Computed values

The reaction Ga-O + H2O → Ga-OH + H-O of one molecule with one Ga-O bond in InGaZnO4 (amorphous) (at one 1.84 Å bond picked as typical, with the attacked Ga bonded to 4 O, and the leaving O to 2 Ga and 1 Zn at angles of 115° and 122° to the bond) was studied in r2SCAN on r2SCAN+rVV10 geometries (remark: the same calculation in r2SCAN+rVV10 missed its lab check on reaction energies; a learned potential made the glass; other bonds change too; the search is unsure in glasses with a metal; the attacked bond doesn't fully break), where its energy of reaction from the separated gas molecule and glass, negative when energetically favored equals 1.05 eV. SiF3N(CH3)2* dissociation to N(CH3)2* + SiF3* on Mo5Si3(110)-Si was studied in RPBE//rev-vdW-DF2 (remark: not checked against measurements), where its ΔE_rxn (species adsorbed separately) equals -0.44 eV. the reaction AlH2(hfac)* → AlH(hfac)* + H* on Al/Cu-terminated θ-CuAl2(101) (hfac: hexafluoroacetylacetonate) was studied in r2SCAN+rVV10//rev-vdW-DF2 (remark: this method puts whole depositions too far uphill), where its ΔE_rxn (species adsorbed separately) equals -0.38 eV. The reaction O-W(NtBu)2(NMe2)* + H → O-W(NtBu)2* + HNMe2 (ligand's removal by a hydrogen atom; following O-H* + W(NtBu)2(NMe2)2 → O-W(NtBu)2(NMe2)* + HNMe2; the grafted W is bonded to one O of the surface) on SiO2(101) (α-cristobalite, 4.9 single silanols/nm²) (1.63 nm² cell) was studied in r2SCAN+rVV10 (remark: not checked against measurements), where its reaction energy after byproduct desorption, relative to the separated reactants equals -0.25 eV, its energy of the adsorbed products relative to the separated reactants, prior to desorption equals -1.75 eV and its E_des of the gas-phase product equals 1.49 eV.